A (100)-oriented surface of ordered Cd0.8Hg0.2S0.6Se0.4 in Imm2, #44 (slab thickness = 8.4 Å) was studied in r²SCAN, where its IP equals 6.06 eV.
Within DD-r2SCANH, a silicon atom occupying a selenium lattice site (SiSe) in rock-salt MgSe in Fm-3m, #225 (1 out of 27) is found to have a net spin magnetization integrated over the cell of 2 Bohr magnetons and a largest local magnetic moment (spin contribution) of 0.439 Bohr magnetons.
A (11-20)-oriented surface of Mo2CrRuN4 in P3m1, #156 (slab thickness = 7.0 Å) was studied in r²SCAN, where its surface energy equals 2.12 J/m^2.
Within r²SCAN, ZrNi4Ga in F-43m, #216 is found to have a density of states N(E) averaged over approximately E_F ± 0.4 eV of 0.792 states/eV per atom.
Within HSE12s, a (11-20)-oriented surface of WTiSi2C4 in P3m1, #156 (slab thickness = 6.3 Å) (remark: doubtful: it includes the strain energy of another functional's geometry) is found to have a surface energy of 2.22 J/m^2.
Within r²SCAN, Sb substituting for Zn in stannite Cu2ZnSiTe4 in I-42m (1 in 4) is found to have a length of lattice vector a of 6.090 Å, a cell parameter along the c axis of 11.83 Å, an average of the 4 shortest interatomic distances from the doping site of 2.983 Å and an atomic volume change ΔΩ/Ω_0 of 3.126 %.
Within LDA, Ru2PtNiAl4 in P4/mmm is found to have a density of states N(E) averaged over approximately E_F ± 0.4 eV of 0.313 states/eV per atom.
Within PET-OMat-S (machine-learned potential), a neutral calcium vacancy defect (VCa) (site 2 of 2) in Ca2AgO6I in R3, #146 (vs. pure elements, 30 atoms/cell) is found to have a formation energy of 8.32 eV.
LaCuGa3 in Fmm2, #42 was studied in HSE, where its density of states N(E) averaged over approximately E_F ± 0.4 eV equals 0.263 states/eV per atom.
Within GGA-PBEsol, Y3Pt2Ga4 in C2/m, #12 is found to have a calculated band-gap energy of 0.00 eV.
A neutral gold vacancy defect (VAu) in Ti5Au2Al in I4/mmm, #139 (vs. pure elements, 32 atoms/cell) was studied in HSE (remark: doubtful: it includes the strain energy of another functional's geometry), where its formation energy equals 2.20 eV.
Within BEEF-vdW, a neutral vanadium-on-zirconium antisite in Zr2V3Pt in P6_3/mmc, #194 (vs. pure elements, 36 atoms/cell) (remark: doubtful: it includes the strain energy of another functional's geometry) is found to have a formation energy of 1.01 eV.
BaO6Cl2 in Fdd2 was studied in r²SCAN, where its calculated E_g (direct) equals 5.984 eV.
Al3B5N5P3 in Cm was studied in HSEsol, where its conduction-band effective mass equals 0.86 m₀.
Within r²SCAN, a (010)-oriented surface of Ni3AsS in Pmc2_1, #26 (slab thickness = 12.9 Å) is found to have a density of states N(E) averaged over approximately E_F ± 0.2 eV of 0.730 states/eV per atom.
Within GGA-PBEsol, a (11-20)-oriented surface of Ba2Rh in P-3m1, #164 (slab thickness = 8.8 Å) is found to have an E_vac − E_F of 2.38 eV.